First-principles data

PW91 gives cubic Pb₂NbSnO₆ (Fm3̄m, cubic) a density of states N(E) averaged over approximately E_F ± 0.2 eV of 0.421 states/eV per atom.
LAK predicts that K2AgMnF6 (Fm-3m) has a density of states N(E) averaged over approximately E_F ± 0.2 eV of 0.198 states/eV per atom, a spin polarization near the Fermi level of 100 % and a max. atomic spin moment m_s of 3.917 μB.
DFT-PBE predicts that WC-type TaN has a density of states N(E) averaged over approximately E_F ± 0.2 eV of 0.034 states/eV per atom, an isotropic shear modulus μ (Hill approximation) of 241.2 GPa, a Hill Young's modulus E_H of 585.3 GPa, an elastic stiffness constant C11 of 636.7 GPa, an elastic stiffness constant C12 of 202.4 GPa and an elastic stiffness constant C13 of 144.6 GPa. Experimentally, TaN (hcp) has a Young's modulus of 575.6 GPa.
LDA (VWN) gives trigonal TaNbGe (P3m1, trigonal) a density of states N(E) averaged over approximately E_F ± 0.2 eV of 0.541 states/eV per atom and an average v_F of 4.219 10⁵ m/s.
DFT-PBEsol predicts that tetragonal Hg₃SnS₂Te₂ (P4/mmm, tetragonal) (lattice parameters set to Pb₃SnS₂Te₂ values) has a density of states N(E) averaged over approximately E_F ± 0.2 eV of 0.429 states/eV per atom.
DFT-PBE gives orthorhombic CrWB₂ (Amm2, orthorhombic) a density of states N(E) averaged over approximately E_F ± 0.2 eV of 0.587 states/eV per atom and an average v_F of 4.063 10⁵ m/s.
vdW-DF-cx gives hexagonal ZnSiN₂ (P6̄m2, hexagonal) a density of states N(E) averaged over approximately E_F ± 0.2 eV of 0.270 states/eV per atom and an average v_F of 5.046 10⁵ m/s.
PW91 predicts that AuIn4 (Ccce) (+4.5% shear strain between [001] and [010]) has a density of states N(E) averaged over approximately E_F ± 0.2 eV of 0.391 states/eV per atom.
DFT (LDA) gives tetragonal WSi2 (I4/mmm) (-3.6% biaxial strain in the (001) plane, other dimensions held) a density of states N(E) averaged over approximately E_F ± 0.2 eV of 0.089 states/eV per atom, an E_strain of 70.34 meV atom⁻¹ and an average of the two in-plane principal stresses (tension taken as positive) of -25.21 GPa.
DFT-PBEsol predicts that trigonal TaWMo₂C₄ (P3m1, trigonal) (lattice parameters set to TaWMo₂N₄ values) has a density of states N(E) averaged over approximately E_F ± 0.2 eV of 0.365 states/eV per atom.
DFT-PBE predicts that TaNiIn2 (I4/mmm) has a density of states N(E) averaged over approximately E_F ± 0.2 eV of 1.352 states/eV per atom and an average v_F of 2.034 10⁵ m/s.
DFT-PBE gives ε-FeSi-type NiSi ((001) plane strained biaxially by -1%) a density of states N(E) averaged over approximately E_F ± 0.2 eV of 0.347 states/eV per atom, an E_strain of 1.127 meV atom⁻¹ and an average of the two in-plane principal stresses (tension taken as positive) of -1.471 GPa.